DFT results

With ωB97M-V/C-PCM//B3LYP-D4, we obtain for the attack of HF(aq) that breaks the Si–N bond of Si(NH2)2(OH)-NHSiH3 (a cluster representing silicon nitride) (1 further explicit water, etchant at 1 mol/L, associative path) (remark: this method missed its lab check) a G(reactant complex) − G(separated reactants) at 25 °C of 8.8 kJ mol⁻¹, a Gibbs free energy of the first transition state (Si-F bond formation) relative to the separated reactants at 25 °C of 22.2 kJ mol⁻¹, a G_rel of the 1st intermediate (adduct, T = 25 °C, referenced to separated reactants) of -47.8 kJ mol⁻¹, a free energy of the second transition state (2 hydrogen transfers) with respect to the isolated reactants at 25 °C of 30.6 kJ mol⁻¹, a Gibbs free energy change from the separated reactants to the second intermediate, an adduct, at 25 °C of 11.5 kJ mol⁻¹ and a TS3 free energy vs. free reactants (Si-N bond rupture, 25 °C) of 16.5 kJ mol⁻¹.

Calculations on Cl-substituted α-Al2O3(1-102) (initially bare, 4.1 O replaced per nm², 2 Cl per replaced O) (1.22 nm² cell) with r²SCAN+rVV10 (remark: a rebuilt layer, which a real surface needn't reach; from a provisional projection) yield an ICOHP_avg,before of retained Al–O back bonds for surface Al that ends up bonded to 1 added Cl of -4.71 eV and a mean ICOHP of the intact Al–O back bonds after modification, for surface Al bonded to 1 added Cl of -4.86 eV.

With LAK on r²SCAN geometries, we obtain for an O atom (bonded to 1 Ga and 2 Zn; 1.69 Å from the defect) at interstitial H (charge -1; as a hydroxyl; nearest metals Zn at 2.3 Å, Zn at 2.4 Å, Zn at 2.6 Å, Ga at 2.6 Å and Zn at 2.6 Å) in amorphous Ga-Zn-O with Ga:Zn = 1:5 (remark: such values missed their lab check; a learned potential made the glass; metals trap two of the electrons, and in HSE06 such forms are almost never as stable as charge +1; includes a lasting rearrangement of the glass) an oxygen-17 quadrupolar coupling C_Q of 3.66 MHz.

With optB86b-vdW on r²SCAN geometries, we obtain for palladium on the zirconium site in zirconium disilicide (ZrSi2) in No. 63 (rich limits set by the pure elements or spontaneous vacancies, ignoring other compounds) (remark: not checked against measurements) a heat of solution of bulk palladium at the Zr-rich limit of 2.59 eV and a heat of solution of bulk palladium at the Si-rich limit of 0.58 eV.

With r2SCAN, we obtain for HfO2 (polar orthorhombic Pca2₁) doped with La on 6.25% of the cation sublattice and charge-balanced by vacancies on 1.56% of O sites ((001) film at +2% biaxial strain, one quasi-random Hf30La2O63 cell, uniform polarization reversal with oxygen crossing the cation planes, through Pbcm) (remark: not checked against measurements) a polarisation switching barrier of 179.0 meV per formula unit, an energy of the switched state referenced to the as-built state, dopants staying on the same sites of 8.1 meV per formula unit and a spontaneous polarisation along c, taken as half the switched charge of 72.0 μC/cm2.

With rev-vdW-DF2, we obtain for solid Ce(C13H28N3)3 (C13H28N3 has SMILES CC(C)N=C([N-]C(C)C)N(C(C)C)C(C)C) (molecular crystal, space group P21/c, 4 formula units per primitive cell) a calculated density of 1.196 g/cm³ and a lattice repeat distance along the unique axis of 19.617 Å.

Calculations on Hf0.25Zr0.75O2 (polar orthorhombic Pca2₁) doped with Mg on 3.12% of the cation sublattice and charge-balanced by vacancies on 1.56% of O sites (stress-free, one quasi-random Zr24Hf7MgO63 cell, single domain, axis 1 the long one and 3 along the polarization as counted from fluorite) with r²SCAN+rVV10 yield a frozen-ion piezoelectric constant e33 of 0.61 C m⁻², an internal-strain term of e33 of -2.03 C m⁻² and a C33 (clamped-ion) of 425 GPa.

Calculations on indium on the hafnium site adjacent to fluorine on the oxygen site in monoclinic hafnium dioxide (charge -1, spin 1/2, on the O site with 3 Hf at a mean 2.08 Å, about C1 symmetry, nucleus: O with 2 Hf at 2.01 to 2.02 Å and 1 In at 2.29 Å, 2.29 Å from the atom with the most spin) with PBEsol on HSE06 geometries (remark: this charge is never the stable one) yield a ¹⁷O isotropic hyperfine coupling constant of -33.4 MHz, a uniaxial hyperfine constant b of the oxygen-17 nucleus (A∥ = a + 2b) of -4.66 MHz, a ¹⁷O NQCC of 0.85 MHz and a N↑ − N↓ in the atom's Voronoi cell of 0.041 electrons.

With B2GP-PLYP-D3(BJ)//ωB97X-D3(BJ), we obtain for gaseous Mg(OH)(Me-amd) (name: (N,N'-dimethylacetamidinato)(hydroxo)magnesium) (remark: not checked against measurements) a first vertical ionization energy of 7.89 eV and an adiabatic IE of 7.65 eV.

With optB88-vdW//rev-vdW-DF2, we obtain for the decomposition of adsorbed SiF to F and Si adatoms over cobalt/silicon-terminated CoSi2(110) (remark: the same calculation in rev-vdW-DF2 missed its lab check) an ETS − EIS, with the adsorbed reactant as initial state of 1.28 eV.

Calculations on Sr-doped polar orthorhombic (Pca2_1) HfO2 with Sr on 3.12% of cation sites, compensating vacancies on 1.56% and uncompensated vacancies on 1.56% of the O sites (stress-free, one quasi-random Hf31SrO62 cell) with LDA (remark: not checked against measurements) yield an a-axis lattice constant of 5.189 Å, a b-axis length of 4.977 Å and a unit-cell parameter c of 5.013 Å.

Calculations on P diffusion along the Σ11 symmetric tilt grain boundary of fcc Cu with boundary plane (113) and tilt axis [1-10] with PBEsol (remark: the same calculation in r2SCAN missed its lab check) yield a total activation energy for diffusion along [1-10] of 1.43 eV, a total activation energy for diffusion along [33-2] of 1.71 eV, an activation energy in the easiest direction minus the bulk value of -0.21 eV and an effective boundary activation energy with segregation, Qgb + E_seg, minus the bulk activation energy (lowest-Q direction) of -0.44 eV.

Calculations on molybdenum on the aluminum site in w-aluminium nitride (charge +1, spin 1, about C3v symmetry, nucleus: N with 4 Al at 1.87 to 1.90 Å, 4.27 Å from the atom with the most spin, mean of 6 alike) with HSE06 yield a ¹⁴N principal hyperfine coupling constant (smallest in magnitude) of 0.26 MHz, a ¹⁴N HFC principal value Aii (second largest in magnitude) of 0.28 MHz, an A(¹⁴N) principal value (largest in magnitude) of 0.57 MHz and a core-polarization correction to the ¹⁴N Fermi-contact hyperfine coupling of -0.03 MHz.

Calculations on a Zn atom (bonded to 4 O; 3.55 Å from the defect) at an O vacancy (charge +2; the missing O was bonded to 2 Ga and 2 Zn; nearest metals Ga at 1.9 Å, Zn at 2.4 Å, Ga at 2.4 Å, Zn at 2.5 Å and Zn at 3.6 Å) in a-In–Ga–Zn–O with cation ratio In:Ga:Zn = 2:1:3 with r2SCAN (remark: such values missed their lab check; a learned potential made the glass; includes a lasting rearrangement of the glass; the sign means little, as η is near 1) yield a C_Q(⁶⁷Zn) of -23.6 MHz and an asymmetry parameter η of the electric field gradient tensor of 0.98.

With DD-PBE0 on HSE06 geometries, we obtain for a hydrogen interstitial adjacent to lithium on the gallium site in β-gallia (charge +1, spin 1, on the Ga site with 4 O at a mean 1.84 Å, about Cs symmetry, nucleus: Ga with 4 O at 1.82 to 1.89 Å, 1.89 Å from the atom with the most spin, mean of 2 alike) (remark: the sign means little, as η is near 1) a nuclear quadrupole coupling constant (NQCC) of gallium-69 of 23.9 MHz.

With PBEsol, we obtain for titania (TiO2) in No. 141 (anatase structure, in tension along [100], other stresses relaxed) a σ_true (tension, ε = 1%) of 2.31 GPa and a σ_true (tension, ε = 2.5%) of 5.76 GPa.